First-principles data

## interstitial H near the interfaces of Hf0.5Zr0.5O2 over SiO2 on Si(001), interface 2, first SiO2/Hf0.5Zr0.5O2 contact, site 0.7 Å inside a-SiO2, coordinated by 1 O at q = +1, by 1 Hf at q = -1
hybrid DFT (HSE06) results
remark: one site in one model; one charge is only metastable; the H stays a proton, with its electrons on the stack's own atoms; this method missed its lab check
(+1/0) charge transition level above the Si VBM: 2.59 eV
distance of the (+1/0) trap level below EC of Si: -1.47 eV
trap energy ET − EV for the +1/0 transition, with respect to the a-SiO2 valence band: 6.12 eV
CTL (+1/0) depth below the a-SiO2 CBM: 1.35 eV
trap energy ET − EV for the +1/0 transition, with respect to the a-Hf0.5Zr0.5O2 valence band: 5.70 eV
CTL (+1/0) depth below the a-Hf0.5Zr0.5O2 CBM: -0.39 eV